formula; symmetry; functional; remark; result
ZrAgAl; Amm2; rev-vdW-DF2; -; computed band gap Eg 0.00 eV
NbMo3S4Se2Te2; P3m1; optB88-vdW; -; DOS within ~0.4 eV of EF 0.399 states/eV per atom
BaNiBiO6; P312; r2SCAN; -; volume per atom 15.3 A^3/atom
MgVPd2; P4/mmm; HSE06; -; computed band gap Eg 0.00 eV
Pd2Tl3; P-3m1; PET-OMat-S (machine-learned potential); without LO-TO splitting; highest-frequency Γ mode without LO–TO splitting 134 cm-1
Zn5AuCu2; I4/mmm; PBEsol; -; K0 129 GPa
Na3IF2; P-3m1; SOGGA11; -; "single-crystal elastic constant C13 11.28 GPa; single-crystal elastic constant C33 48.66 GPa; single-crystal elastic constant C44 14.36 GPa; Poisson's ratio (Hill) 0.259; vL (polycrystal) 3.604 km s⁻¹; polycrystalline transverse sound velocity 2.057 km s⁻¹"
ScPdP; F-43m; WC; -; "orientationally averaged effective hole mass (harmonic average) 0.242 m0; arithmetic mean of the Voigt and Reuss shear moduli 42.32 GPa; Young's modulus (Voigt–Reuss–Hill average) 114.5 GPa; single-crystal elastic constant C11 162.1 GPa; single-crystal elastic constant C12 114.2 GPa"